## HgSbP (space group P3m1)
rVV10 results
volume: 29.4 A^3/atom

## Cs3TlF4 (space group R3m), -2% biaxial strain in the (0001) plane
optB88-vdW results
volume: 24.8 A^3/atom

## In2GaP2As (space group I-4m2)
BEEF-vdW results
volume: 25.8 A^3/atom

## Rb2HgSnTe4 (space group I-42m)
PET-OMAD-S (machine-learned potential) results
volume: 44.6 A^3/atom

## Mg2Pb2SnS5 (space group R3m), pressure: 3 GPa
DFT (PBEsol) results
volume: 21.2 A^3/atom

## NbMoN (space group Pmn21)
r²SCAN+SOC results
volume: 12.8 A^3/atom

## Sr4SbAs (space group Cmcm)
r2SCAN meta-GGA results
volume: 35.4 A^3/atom

## L10 TiGa
HSE06 hybrid DFT results
volume: 15.5 A^3/atom

## Li6AsSb (space group P-6m2)
r2SCAN meta-GGA results
volume: 17.8 A^3/atom

## WMoS4 (space group P-6m2), -3% axial strain in the [11-20] direction
GFN1-xTB (tight binding) results
remark: doubtful: it relaxed to a cell whose proportions differ from the given one's by over 8%
volume: 17.0 A^3/atom

## Rb2HgGeSe4 (space group I-42m), -1% isotropic strain within the (100) plane
r2SCAN meta-GGA results
volume: 29.7 A^3/atom

## InGaPAs (space group P2221)
MACE-MPA-0 (machine-learned potential) results
volume: 25.1 A^3/atom